{"formula": "Fe5Ni2Pt", "sg": "I4/mmm, tetragonal", "xc": "DFT-r2SCAN", "bulk modulus [GPa]": 191}
{"formula": "SrLaMnO4", "sg": "I4mm, tetragonal", "xc": "r²SCAN+U", "O 2p electron count per atom (filled states)": 5.0, "mean energy of the filled oxygen 2p states measured from the Fermi level [eV]": -3.61}
{"formula": "Mg6Ga12Sn", "sg": "R-3, rhombohedral", "xc": "DFT-r2SCAN", "Ga 4s electron count per atom (filled states)": 1.3, "mean energy of the filled gallium 4s states measured from the Fermi level [eV]": -5.99, "Ga 4p electron count per atom (filled states)": 2.4, "mean energy of the filled gallium 4p states measured from the Fermi level [eV]": -3.48, "Sn 5s electron count per atom (filled states)": 1.5, "mean energy of the filled tin 5s states measured from the Fermi level [eV]": -6.78}
{"formula": "Cs2PbGeO4", "sg": "Pmmn", "xc": "DFT-r2SCAN", "electron DOS mass mde [mₑ]": 2.8, "Nc at 300 K [per cm³]": 1.2e+20, "energy separation to the next conduction band [eV]": 0.00, "mh* [mₑ]": 1.2, "density-of-states mass md* for holes [mₑ]": 8.6, "Nv at 300 K [per cm³]": 6.3e+20}
{"formula": "Sc3CoGa3Si2", "sg": "P-62m, hexagonal", "xc": "DFT-r2SCAN", "principal EFG component Vzz at the Sc site [×10²¹ V/m²]": 1.05, "EFG asymmetry parameter η at the Sc site": 0.46, "absolute value of eQV_zz/h at the scandium nucleus [MHz]": 5.57, "highest-frequency Sc NQR line [MHz]": 1.17, "principal EFG component Vzz at the Co site [×10²¹ V/m²]": 4.28, "EFG asymmetry parameter η at the Co site": 0.00}
{"formula": "C14H17NO3S", "sg": "P2_1, monoclinic", "xc": "r²SCAN+rVV10", "splitting of the top two valence bands [eV]": 0.00}
{"formula": "ScZrIrAg", "sg": "F-43m", "xc": "DFT-r2SCAN", "DOS at the Fermi level [per eV per atom]": 0.78}
{"formula": "C6H4Br2", "sg": "P21/c", "xc": "r²SCAN+rVV10", "C 2p electron count per atom (filled states)": 3.1, "H 1s electron count per atom (filled states)": 0.7, "occupied H 1s band centre relative to the VBM [eV]": -5.71, "Br 4p electron count per atom (filled states)": 5.1, "occupied Br 4p band centre relative to the VBM [eV]": -2.26}
{"formula": "Tl2(IO3)3", "sg": "P-1, triclinic", "xc": "DFT-r2SCAN", "theoretical change in the smallest direct energy gap per unit volumetric strain [eV]": 1.51, "bulk modulus (K) [GPa]": 29.6}
{"formula": "In2O(PO4)", "sg": "P-1, triclinic", "xc": "DFT-HSE06", "theoretical band gap [eV]": 3.35}
{"formula": "Dy3PbC", "sg": "Pm-3m", "xc": "DFT-r2SCAN", "DOS at the Fermi level [per eV per atom]": 0.41}
{"formula": "Y3Rh2Ga9", "sg": "Immm", "xc": "DFT-r2SCAN", "4d-projected local density of states at the Fermi level per eV per yttrium atom": 0.43, "4d-projected local density of states at the Fermi level per eV per rhodium atom": 0.60, "4s-projected local density of states at the Fermi level per eV per gallium atom": 0.020, "4p-projected local density of states at the Fermi level per eV per gallium atom": 0.18}